Computed values

Crystal; Symmetry; Case; Theory; Remark; Result
low-density a-InGaZnO4 (ρ = 4.75 g/cm³); -; "O atom (bonded to 2 In and 1 Ga; 2.72 Å from the defect) at an O vacancy holding one H (charge +1; as H on metal; the missing O was bonded to 1 In, 1 Ga and 1 Zn; nearest metals Zn at 1.8 Å, Ga at 2.2 Å, In at 2.2 Å, Ga at 3.2 Å and Zn at 3.7 Å)"; LAK on r2SCAN geometries; "such values missed their lab check; a learned potential made the glass"; ¹⁷O QCC (C_Q) 3.85 MHz
the gas-phase dissociation CrCp⁺ → Cr + Cp⁺; -; -; ωB97M-V//ωB97X-D3(BJ); not checked against measurements; E_diss at 0 K 4.56 eV
hydroxylated MgO(111), with 13.1 bridging OH per nm²; -; "band of the Hf-O stretch of O bonded to Hf and three Mg (mixed with the skeletal bend at Mg bonded to six O; bend of OH bonded to three Mg; one mode per cell) at the reacting site after the step O-H* + HfCl4 → O-HfCl3* + HCl, cell area 0.9 nm²"; DFT (PBEsol); the product may have lower forms; average length of the stretching bonds 1.929 Å
bulk solid phase of Al2O3; R-3c; etch reaction 1/2 Al2O3(s) + 3 HCl(g) + CO(g) → AlCl3(CO)(g) + 1.5 H2O(g); RPBE//r2SCAN+rVV10; only r2SCAN+rVV10 has a lab check's verdict; total reaction energy per atom removed 0.06 eV